DFT results

Formula, Space group, System, Method, Maximum long-time d-shell magnetic moment in the paramagnetic phase [Bohr magnetons], Instantaneous d-shell moment (maximum over sites) [Bohr magnetons], m*/m_band
MnCrCaP2, "I-4m2, no. 119", -3% biaxial strain in the (100) plane, PBEsol+DMFT, 1.382, 2.278, 2.773